Compound & System & Theory & Remark & Zr 3d5/2 CLS relative to the substrate component [eV] \\
\hline
pristine (-111) facet of m-ZrO$_{2}$ & surface Zr atom (bonded to 6 O and H; 1.4 Å below the adsorbate-free surface's top heavy atom; one of 3 alike) beside intact adsorbed Si2H6, θ = 0.75 nm⁻² & HSE06 ΔSCF on r2SCAN+rVV10 geometries & its lab check passed, but had no case like this; at best metastable, as a reacted form is lower; less sure, as electrons probably drifted into a level that the hole pulls down; less sure for a transition metal in a compound & -0.07 \\